Calculated properties

compound	symmetry	case	theory	remark	substitution energy [eV]
GeSb2Te4	R3m	Se substituting for Ge, 1 in 4	LDA	doubtful: it includes the strain energy of another functional's geometry	1.0
Fe-Al compound Fe5Al6	C2/m, #12	Mn incorporated on the Fe sublattice (Mn_Fe) (8-fold site), site fraction 1/15	PBEsol	-	0.4
cesium gold sulfide (CsAu3S2)	P-3m1, #164	P incorporated on the S sublattice (P_S), site fraction 1/12	PBEsol	-	1.4
hafnium germanide (HfGe2)	P3_212, #153	Ta incorporated on the Hf sublattice (Ta_Hf), site fraction 1/9	WC	doubtful: it includes the strain energy of another functional's geometry	0.6
BaNb7O9	P4/mmm	Cd substituting for Nb (site 1 of 3), 1 in 14	OFR2	doubtful: it includes the strain energy of another functional's geometry	2.9
tantalum niobium molybdenum phosphide (TaNbMoP3)	P3m1, #156	N incorporated on the P sublattice (N_P) (next to 3 Nb and 3 Ta), site fraction 1/12	r2SCAN	-	1.1
In3Te4	R-3m	Cl substituting for Te (3-fold site), 1 in 16	r²SCAN+D3(BJ)	doubtful	-1.1
vanadium selenide (VSe)	Cmcm, #63	W incorporated on the vanadium sublattice (W_V), site fraction 1/16	PBEsol	-	2.4
hexagonal Laves phase ZrV2	-	Ti incorporated on the vanadium sublattice (Ti_V) (site 2 of 2), site fraction 1/24	HSE06	-	0.4
InAl5PAs5	P3m1, #156	Sn incorporated on the In sublattice (Sn_In), site fraction 1/4	MACE-MPA-0 (machine-learned potential)	-	0.4
Si4CGe3	P-4m2, #115	As incorporated on the Ge sublattice (As_Ge) (site 1 of 2), site fraction 1/12	r2SCAN	-	0.0
Ga2SSeTe	Cm	Cl substituting for S, 1 in 6	r²SCAN+SOC	-	0.9